Simulation summary

According to MACE-MPA-0 (machine-learned potential), orthorhombic Mg<sub>2</sub>Zn<sub>3</sub>O<sub>5</sub> (space group Imm2, #44) (uniaxial [100] strain of +2%, laterally clamped) has a total energy per atom referenced to zero strain of 3.011 meV per atom and a σ (uniaxial, tension positive) of 3.834 GPa.
According to r²SCAN, AgAsO3 (space group C2/c) (on the lattice of AgVO3) has a calculated minimum vertical band gap of 0.671 eV.
According to GGA-PBE, monoclinic InGaPSb (space group Pm, #6) ((001)-plane biaxial strain: -1.5%) has an average volume per atom of 27.6 A^3/atom.
At the GGA-PBE level, RhCoAs (space group Pnma) shows a magnetic moment per atom of 0.13 μB per atom.
According to optB88-vdW, orthorhombic W<sub>3</sub>TiSe<sub>4</sub>Te<sub>4</sub> (space group Pmm2, #25) has an electronic DOS in a window of about ±0.4 eV centered on the Fermi energy of 0.325 states/eV per atom.
According to r²SCAN, tetragonal SnPb<sub>2</sub>CGe<sub>2</sub> (space group I-4m2, #119) has an average volume per atom of 26.3 A^3/atom.
According to HSE, a free-standing 2D crystal of bismuth sulphide (both in-plane lattice constants changed by +1%) has a CBM depth below vacuum of 4.33 eV.
According to PBE+U, tetragonal V<sub>5</sub>Fe<sub>4</sub>Zn<sub>3</sub>O<sub>16</sub> (space group P-4m2, #115) has an a-axis lattice constant of 6.079 Å and a unit-cell parameter c of 8.532 Å.
According to MEAM (force field), alpha-Ti (space group P63/mmc) has a Debye temperature from elastic constants of 406.9 K. In the lab, Ti (P63/mmc) shows a Debye temperature of 420 K (α, calorimetric).
At the r2SCAN+D3(BJ) level, CdHgSe2 (space group P-4m2) shows an average volume per atom of 28.8 A^3/atom.
At the PBE+U level, hexagonal RbCrSe<sub>2</sub>O<sub>6</sub> (space group P6<sub>3</sub>mc, #186) shows an a-axis lattice constant of 5.526 Å and a unit-cell parameter c of 12.81 Å.
At the PET-MAD-S 1.6 (machine-learned potential) level, hexagonal cadmium monosulfide (space group P6<sub>3</sub>mc, #186) (in the unit cell of CdSe) shows a min. optical phonon freq. at Γ (imag. as negative) of 53.42 cm^-1.
According to PET-OMat-S (machine-learned potential), rhombohedral MgHgSe<sub>2</sub> (space group R3m, #160) ((10-10)-plane biaxial strain: -2%) has a total energy per atom referenced to zero strain of 4.496 meV per atom and a mean in-plane stress σ<sub>∥</sub> (positive = tensile) of -1.264 GPa.
According to DFT-LDA, NbReS3Se (space group P3m1) has an electronic DOS in a window of about ±0.2 eV centered on the Fermi energy of 0.748 states/eV per atom.
At the GGA-PBE level, hexagonal PdCo<sub>5</sub> (space group P-6m2, #187) ((11-20)-plane biaxial strain: +2.4%) shows a strain perpendicular to the (11-20) plane of -1.705 %.
According to MS2, L12 TaIr<sub>3</sub> has an electronic DOS in a window of about ±0.2 eV centered on the Fermi energy of 0.324 states/eV per atom and an average Fermi velocity of 6.462 10⁵ m/s.